Computed values

SiO2 (P6222, no. 180), -2.4% biaxial strain in the (0001) plane by GGA-PBEsol (remark: doubtful) -> mh* (harmonic average over directions) 2.153 m_0, strain energy 6.983 meV/atom
Bi2Sb2S3Se3 (R3m, no. 160) by revPBE+D3 -> mh* (harmonic average over directions) 0.232 m_0